monoclinic Ni2Pd3 (C2/c, No. 15) by r2SCAN => mean atomic volume 13 Å3/atom